compound  system  theory  remark  activation barrier from the separately adsorbed reactants [eV]
surface reaction CH3C(O)O* + O* ⟶ CH2C(O)O* + OH* on the Ru(10-11) slab  -  rev-vdW-DF2  this method missed its lab check  1.46
Ta(CH3)3Cl + AlH(CH3)2Cl → Ta(CH3)4Cl + AlH(CH3)Cl reaction with all species adsorbed on Al-terminated Al3Ta(110)  -  optB88-vdW//rev-vdW-DF2  the same calculation in rev-vdW-DF2 missed its lab check; close to its periodic image, so may depend on the cell's size  1.98
reaction Ti(N(CH3)2)2Cl2* + Al(N(CH3)2)2* → Al(N(CH3)2)2Cl* + Ti(N(CH3)2)2Cl* on Al-terminated γ-TiAl(110)  -  RPBE//rev-vdW-DF2  may include the slab's own magnetism; close to its periodic image, so may depend on the cell's size; a lower minimum lies just before the saddle  0.67
the reaction MoF2* + H* → MoF* + HF* on Si-terminated Mo3Si(110)  -  optB88-vdW//rev-vdW-DF2  the same calculation in rev-vdW-DF2 missed its lab check; the saddle is only one stage's, and another may be higher; DFT didn't follow the whole path  1.22
surface reaction CHCHCHCCCHO* + O* ⟶ CCHCHCCCHO* + OH* on the Ir(211) slab  -  optB88-vdW//rev-vdW-DF2  the same calculation in rev-vdW-DF2 missed its lab check  1.88
reaction Ir(acac)2* + H* → Ir(acac)* + Hacac* on Si-terminated IrSi(011) (axes b < a < c)  Hacac: acetylacetone (enol), acac: acetylacetonate  RPBE//rev-vdW-DF2  a much lower path may exist; only an estimate, as no saddle converged  1.58
reaction MoO(acac)2(OH)* + H* → MoO(acac)2* + H2O* on Mo(321)  acac: acetylacetonate  r2SCAN+rVV10//rev-vdW-DF2  the same calculation in rev-vdW-DF2 missed its lab check; a lower path, on which other bonds change too, may exist; only an estimate, as no saddle converged  3.07
the reaction Al(CH3)2* + RuCl4* → Al(CH3)2Cl* + RuCl3* on Al-terminated RuAl(100)  -  rev-vdW-DF2  this method missed its lab check  0.15